DFT results

tetragonal Pd$_5$TlAs (P4/mmm) | DFT-r2SCAN | Pd 4d orbital occupancy per atom: 9.3 | E$_F$-referenced center of mass of the occupied Pd 4d partial DOS: -2.95 eV | Tl 6s orbital occupancy per atom: 1.3 | E$_F$-referenced center of mass of the occupied Tl 6s partial DOS: -7.12 eV | Tl 6p orbital occupancy per atom: 1.9 | E$_F$-referenced center of mass of the occupied Tl 6p partial DOS: -3.62 eV
orthorhombic ZrAlSi (Cmcm) | DFT-r2SCAN | Zr 4d orbital occupancy per atom: 3.3 | E$_F$-referenced center of mass of the occupied Zr 4d partial DOS: -2.57 eV | Al 3p orbital occupancy per atom: 2.1 | E$_F$-referenced center of mass of the occupied Al 3p partial DOS: -4.85 eV | Si 3p orbital occupancy per atom: 3.0 | E$_F$-referenced center of mass of the occupied Si 3p partial DOS: -3.85 eV
Pd5Pt4Zn (Pmmm) | DFT-r2SCAN | Pd 4d orbital occupancy per atom: 9.3 | E$_F$-referenced center of mass of the occupied Pd 4d partial DOS: -2.78 eV | Pt 5d orbital occupancy per atom: 9.0 | E$_F$-referenced center of mass of the occupied Pt 5d partial DOS: -3.08 eV | Zn 3d orbital occupancy per atom: 10 | E$_F$-referenced center of mass of the occupied Zn 3d partial DOS: -7.14 eV
tetragonal La$_7$Pd$_2$Zn (P4/mbm) | DFT-r2SCAN | Zn 3d orbital occupancy per atom: 9.9 | E$_F$-referenced center of mass of the occupied Zn 3d partial DOS: -7.10 eV